First-principles data

rhombohedral CsPbP in R3m
functional: r²SCAN
average electron effective mass: 0.30 m_0

tetragonal dizirconium silicide in P4/nmm
functional: HSE
heat of formation: -0.7 eV per atom
observed: Zr2Si (CuAl2 type, I4/mcm): formation enthalpy -50 kcal/mol (298 K)

gallium selenide, 2D sheet, bilayer, 0° twist, Se atop Se
functional: HSEsol
conduction band minimum below the vacuum level: 3.7 eV

orthorhombic NbVC₂ in Pmmm, superlattice period 3 + 3
functional: HSE
density of states N(E) averaged over approximately E_F ± 0.4 eV: 0.372 states/eV per atom

monoclinic KInS₂ in C2
functional: r²SCAN
heat of formation: -1.1 eV per atom

monoclinic Cr₂TiTe₂Se₂ in Cm, superlattice period 1 + 1
functional: r²SCAN
density of states N(E) averaged over approximately E_F ± 0.4 eV: 0.300 states/eV per atom
spin polarization P close to the Fermi level: 91.46 %
highest spin magnetic moment among all atomic sites: 3.582 μ_B

scandium(III) selenide, 2D sheet, two monolayers in the same orientation, selenium above scandium
functional: mTASK
calculated E_g (direct): 3.071 eV

Co3Ni3Pt2 in Pmmm, 1 + 1 superlattice
functional: GGA-PBEsol
heat of formation: -0.1 eV per atom

tetragonal IrCoGe in P4/nmm
functional: GGA-PBEsol
589 nm reflectivity: 51.55 %
n(589 nm): 3.413
k at 589 nm: 2.951
n(193 nm): 2.086
k at 193 nm: 2.335

orthorhombic BeMgCdSSe₂ in Pmn2₁, superlattice period 2 + 2
functional: r²SCAN
atomic volume: 23 Å³/atom

hexagonal WAl₅ in P6₃22
functional: HSE
heat of formation: -0.2 eV per atom

orthorhombic IrSiP in Pmn2₁
functional: r²SCAN
Voigt–Reuss–Hill shear modulus: 139.7 GPa
VRH-averaged elastic modulus E: 340.9 GPa
Poisson's ratio ν_H in the Hill approximation: 0.220
aggregate compressional wave velocity V_P: 6.526 km/s
shear sound speed (polycrystalline): 3.908 km/s
elastic-constant Debye temperature T_D: 519.6 K